{"compound": "AlLa3MgTe7", "space_group": "P6_3, #173", "method": "HSE06 hybrid DFT", "calculated band gap [eV]": 2.04}
{"compound": "AsRh5Zr", "space_group": "P4/mmm, #123", "method": "r2SCAN meta-GGA", "unscreened Drude plasma energy [eV]": 4.71, "minimum unscreened ħω_p over polarizations [eV]": 4.51, "lowest-energy plasmon [eV]": 21.48, "solar absorptivity of the opaque material [%]": 40, "VLT (10 nm film) [%]": 18, "hyperbolic bandwidth [eV]": 0.00}
{"compound": "AuMgSr4", "space_group": "P2_1/m, #11", "method": "r2SCAN meta-GGA", "first-neighbor distance r(Sr–Au) [angstrom]": 3.16, "first-neighbor distance r(Sr–Mg) [angstrom]": 3.47}
{"compound": "Ca2MgRh2In3", "space_group": "Cm", "method": "r2SCAN meta-GGA", "interband contribution to ε_2 at 3 eV": 11, "interband contribution to ε_2 at 5 eV": 4.6}
{"compound": "La2Te5", "space_group": "Cmcm, #63", "method": "r²SCAN+rVV10", "centre of gravity of the occupied Te 5p states with respect to the Fermi energy [eV]": -2.68}
{"compound": "Au4BiGeLa2", "space_group": "P-3m1, #164", "method": "r2SCAN meta-GGA", "6p-projected electron count per Bi site in the occupied bands": 3.6, "centre of gravity of the occupied Bi 6p states with respect to the Fermi energy [eV]": -2.82}
{"compound": "MoFePt4", "space_group": "C2/m", "method": "r2SCAN meta-GGA", "slope of ln(magnetic moment) vs. ln(volume)": 0.76, "modulus of hydrostatic compression [GPa]": 258}
{"compound": "AuCu2Ge4", "space_group": "C2/m, #12", "method": "r2SCAN meta-GGA", "spectral reflectance R(λ) at 450 nm [%]": 74, "spectral reflectance R(λ) at 550 nm [%]": 75, "spectral reflectance R(λ) at 633 nm [%]": 74, "spectral reflectance R(λ) at 650 nm [%]": 74}
{"compound": "AlCr8Nb3", "space_group": "R3m, #160", "method": "r2SCAN meta-GGA", "average QTAIM charge of Nb [e]": 0.76, "average QTAIM charge of Cr [e]": -0.40, "average QTAIM charge of Al [e]": 0.91}
{"compound": "CaMgPb", "space_group": "Pnma", "method": "r2SCAN meta-GGA", "optical absorption per unit volume of a small spherical particle in water between 400 and 700 nm [μm²/μm³]": 9.3, "optical absorption per unit volume of a small spherical particle in water between 700 and 1350 nm [μm²/μm³]": 1.2}
{"compound": "Sr3Au4Al4", "space_group": "I-43m", "method": "r2SCAN meta-GGA", "PDOS(E_F) of strontium 4d orbitals per eV per atom of Sr": 1.14, "PDOS(E_F) of gold 5d orbitals per eV per atom of Au": 0.10, "PDOS(E_F) of aluminum 3p orbitals per eV per atom of Al": 0.70}
{"compound": "Mn3Sn", "space_group": "Pm-3n", "method": "r2SCAN meta-GGA", "optical absorption per unit volume of a small spherical particle in water between 400 and 700 nm [μm²/μm³]": 19, "optical absorption per unit volume of a small spherical particle in water between 700 and 1350 nm [μm²/μm³]": 4.9}
{"compound": "Ir4NiW5", "space_group": "P4/mmm, #123", "method": "r2SCAN meta-GGA", "PDOS(E_F) of tungsten 5d orbitals per eV per atom of W": 0.53, "PDOS(E_F) of nickel 3d orbitals per eV per atom of Ni": 0.89, "PDOS(E_F) of iridium 5d orbitals per eV per atom of Ir": 0.30}
{"compound": "Ga2PPd8", "space_group": "C2/m, #12", "method": "r2SCAN meta-GGA", "density of states at the Fermi level [per eV per atom]": 0.30}
{"compound": "Ba2RhIr3Sb4", "space_group": "P-4m2", "method": "r2SCAN meta-GGA", "average QTAIM charge of Ba [e]": 1.28, "average QTAIM charge of Rh [e]": -0.50, "average QTAIM charge of Ir [e]": -1.07, "average QTAIM charge of Sb [e]": 0.29}
{"compound": "Pb3GaCl7", "space_group": "C2/m", "method": "r²SCAN+rVV10 shifted to the HSE06 gap", "zero-frequency electronic refractive index": 2.10, "ion-clamped dielectric constant": 4.40, "index of refraction at 589 nm": 2.18, "zero-frequency electronic birefringence Δn(0)": 0.074, "Δn(589 nm)": 0.088, "Abbe value": 19}
{"compound": "fcc zirconium", "method": "r2SCAN meta-GGA", "average QTAIM charge of Zr [e]": 0.03}
{"compound": "CoFe2", "space_group": "I4/mmm, #139", "method": "r2SCAN meta-GGA", "average QTAIM atomic volume of Fe [Å3]": 11.3, "average QTAIM atomic volume of Co [Å3]": 11.9}
{"compound": "ferrous hydroxychloride", "space_group": "C2/m, #12", "method": "r²SCAN+U", "average QTAIM charge of Fe [e]": 1.48, "average QTAIM charge of O [e]": -1.32, "average QTAIM charge of H [e]": 0.58, "average QTAIM charge of Cl [e]": -0.75}
{"compound": "La2Co2Cu", "space_group": "Immm", "method": "r2SCAN meta-GGA", "3d-projected electron count per Cu site in the occupied bands": 9.7, "centre of gravity of the occupied Cu 3d states with respect to the Fermi energy [eV]": -3.39}
{"compound": "Na2Zr4(AsO4)3(PO4)3", "space_group": "R32", "method": "r2SCAN meta-GGA", "enthalpy of formation [eV atom⁻¹]": -2.60}
{"compound": "IrSi2Zr", "space_group": "Cmcm, #63", "method": "r2SCAN meta-GGA", "spectral reflectance R(λ) at 450 nm [%]": 50, "spectral reflectance R(λ) at 550 nm [%]": 48, "spectral reflectance R(λ) at 633 nm [%]": 50, "spectral reflectance R(λ) at 650 nm [%]": 52}
{"compound": "PtAg2Au6", "space_group": "C2/m", "method": "r2SCAN meta-GGA", "ρ × λ (worst axis) [×10⁻¹⁶ Ω m²]": 11.5}
{"compound": "BDyPt3", "space_group": "P4mm, #99", "method": "r2SCAN meta-GGA", "remark": "metallic, and in good metals electrons carry most of the heat", "ratio of bulk to shear moduli (K/G)": 3.16, "longitudinal sound velocity [km s⁻¹]": 4.19, "S-wave velocity V_S [km s⁻¹]": 1.98, "mean acoustic wave velocity [km s⁻¹]": 2.23, "Debye temperature (Θ_D) [K]": 264, "glass limit of κ_lat [W m⁻¹ K⁻¹]": 0.72}
{"compound": "Mn2NbSe6", "space_group": "C2/m", "method": "r²SCAN+rVV10", "11 component of the elastic stiffness tensor in Voigt notation [GPa]": 43.2, "12 component of the elastic stiffness tensor in Voigt notation [GPa]": 13.2, "13 component of the elastic stiffness tensor in Voigt notation [GPa]": 29.8, "22 component of the elastic stiffness tensor in Voigt notation [GPa]": 103, "23 component of the elastic stiffness tensor in Voigt notation [GPa]": 23.0, "33 component of the elastic stiffness tensor in Voigt notation [GPa]": 74.4}
{"compound": "Bi2SbTe3Y6", "space_group": "C2/m, #12", "method": "r²SCAN+rVV10", "PDOS(E_F) of tellurium 5p orbitals per eV per atom of Te": 0.072}
{"compound": "B2Co5Ta2Zn", "space_group": "P4/mbm, #127", "method": "r2SCAN meta-GGA", "magnitude of the Zn quadrupole coupling constant [MHz]": 5.72, "frequency of the uppermost Zn NQR line [MHz]": 1.72, "B-site V_zz [×10²¹ V/m²]": -0.10, "B quadrupolar asymmetry parameter η_Q": 0.32, "magnitude of the B quadrupole coupling constant [MHz]": 0.101, "frequency of the uppermost B NQR line [MHz]": 0.051}
{"compound": "Hf2TaN4", "space_group": "Fd-3m", "method": "r2SCAN meta-GGA", "Hf-site V_zz [×10²¹ V/m²]": -1.31, "Hf quadrupolar asymmetry parameter η_Q": 0.00, "magnitude of the Hf quadrupole coupling constant [MHz]": 107, "frequency of the uppermost Hf NQR line [MHz]": 22.9, "Ta-site V_zz [×10²¹ V/m²]": 0.00, "N-site V_zz [×10²¹ V/m²]": 0.52}
{"compound": "lutetium fluoride", "space_group": "Pm-3m, #221", "method": "r2SCAN meta-GGA", "average QTAIM charge of Lu [e]": 2.39, "average QTAIM charge of F [e]": -0.80}
{"compound": "Ca6SnZn2", "space_group": "Immm, #71", "method": "r2SCAN meta-GGA", "density of states at the Fermi level with spin-orbit coupling [per eV per atom]": 0.51}
{"compound": "EuCu4P3", "space_group": "P4/mmm", "method": "r2SCAN meta-GGA", "Re ε_r at 633 nm wavelength": 6.4, "imaginary permittivity ε″ at 633 nm": 9.1}
{"compound": "Fe2Pt6Rh", "space_group": "C2/m, #12", "method": "r2SCAN meta-GGA", "PDOS(E_F) of iron 3d orbitals per eV per atom of Fe": 0.47, "PDOS(E_F) of rhodium 4d orbitals per eV per atom of Rh": 1.33, "PDOS(E_F) of platinum 5d orbitals per eV per atom of Pt": 0.61}